First-principles data

Zr2Ru in P4/mmm was studied in r²SCAN, where its calculated band gap equals 0.00 eV.

Within r2SCAN+rVV10, Hf3SnO8 in P-1 is found to have a calculated band gap of 4.42 eV.

Within HSE, Ti3MnSe6 in R-3 is found to have a calculated band gap of 0.49 eV.

Within HSE, Cu2In2TeS3 in C2 is found to have a calculated band gap of 1.16 eV.